Calculated properties

compound	space group	theory	formation energy [eV per atom]
CsPbBr3 (cesium lead tribromide)	P6_3/mmc, no. 194	r2SCAN+rVV10	-1.45